We ran GGA-PBEsol on Y3Al3In2N8 in P2/m and found that its arithmetic mean of the Voigt and Reuss shear moduli is 70.29 GPa, its Young's modulus (Voigt–Reuss–Hill average) is 185.2 GPa, its Poisson's ratio (Voigt–Reuss–Hill average) is 0.318, its polycrystalline longitudinal elastic wave velocity vl is 6.658 km/s, its polycrystalline transverse sound velocity is 3.441 km/s and its Debye characteristic temperature from elastic data is 500.2 K. When NbMo2 in P-3m1 is calculated with PET-MAD-S 1.6 (machine-learned potential), the arithmetic mean of the Voigt and Reuss shear moduli is 71.45 GPa, the Young's modulus (Voigt–Reuss–Hill average) is 185.9 GPa, the elastic constant C11 is 246.0 GPa, the elastic constant C12 is 105.7 GPa, the elastic constant C13 is 116.5 GPa and the elastic constant C33 is 234.4 GPa. When Hf5AlPb2 in I4/mcm is calculated with GGA-PBEsol, the density of states within about 0.4 eV of the Fermi energy is 0.826 states/eV per atom, the arithmetic mean of the Voigt and Reuss shear moduli is 56.78 GPa, the Young's modulus (Voigt–Reuss–Hill average) is 146.9 GPa, the elastic constant C11 is 213.9 GPa, the elastic constant C12 is 101.6 GPa and the elastic constant C13 is 60.63 GPa. We ran r²SCAN on Hf7ZrFe2Ni2As4 in Cm and found that its crystal density is 11.27 g/cm^3, its mean distance to the closest neighbouring atom is 2.518 Å, its a is 10.57 Å, its b is 7.337 Å, its c is 7.665 Å and its lattice angle β of the conventional cell is 112.0 degrees. When a neutral hafnium vacancy defect (Vac_Hf) (site 1 of 3) in Hf6NbC7 in R-3m (42-atom cell, from the pure elements) is calculated with PET-OMat-S (machine-learned potential), the formation energy E_f is 7.84 eV. When a substitutional arsenic impurity at the sulfur site (As_S) (site 2 of 2) in ScIn3S6 in R3 (1 in 18) is calculated with B1WC, the calculated largest spacing between adjacent energy levels near the Fermi level is 1.036 eV, the calculated highest occupied to lowest unoccupied eigenvalue gap is 1.036 eV, the net magnetic moment of the simulation cell (spin only) is 1 μB and the largest atomic spin magnetic moment is 0.318 μB. We ran GGA-PBEsol on Cu3VSe2S2 in Cmm2 and found that its mixing energy relative to Cu3VSe4 and Cu3VS4 in the P-43m structure is -3.172 meV/atom. We ran r2SCAN+rVV10 on Te substituting for S (site 1 of 2) in SnS in P4/m (1 in 16) (remark: doubtful: it includes the strain energy of another functional's geometry) and found that its substitutional energy is 0.66 eV.